Q: What does r2SCAN give for NiTi6P2 (space group #189)?
A: The average Bader charge of Ti is 1.06 e, the average Bader charge of Ni is -2.27 e and the average Bader charge of P is -2.05 e.

Task: estimate the r²SCAN+rVV10 result for TaAg3Se2S2 (space group #35).
Answer: average Bader charge of Ag 0.33 e, average Bader charge of Ta 1.84 e, average Bader charge of Se -0.64 e and average Bader charge of S -0.78 e

Task: estimate the r2SCAN result for Ca4Pd3Zn (space group I4/mcm).
Answer: average Bader charge of Ca 1.28 e, average Bader charge of Pd -1.71 e and average Bader charge of Zn 0.00 e

Q: What does r2SCAN give for Ca3AlN3 (space group P63/m)?
A: The average Bader charge of Ca is 1.45 e, the average Bader charge of Al is 2.25 e and the average Bader charge of N is -2.20 e.

Task: estimate the r2SCAN result for Ca2InVO6 (space group P21/c).
Answer: average Bader charge of Ca 1.60 e, average Bader charge of In 1.96 e, average Bader charge of V 2.40 e and average Bader charge of O -1.26 e

Q: What does r2SCAN give for ordered LaMg0.5Zn0.5 (space group #123)?
A: The average Bader charge of La is 0.89 e, the average Bader charge of Mg is -0.48 e and the average Bader charge of Zn is -1.29 e.

Task: estimate the r²SCAN+rVV10 result for Ti2CuTe4 (space group #227).
Answer: average Bader charge of Cu 0.22 e, average Bader charge of Ti 1.47 e and average Bader charge of Te -0.79 e

Task: estimate the r²SCAN+U result for ZnFe2V3O11 (space group P-1).
Answer: average Bader charge of Zn 1.45 e, average Bader charge of Fe 1.77 e, average Bader charge of V 2.32 e and average Bader charge of O -1.09 e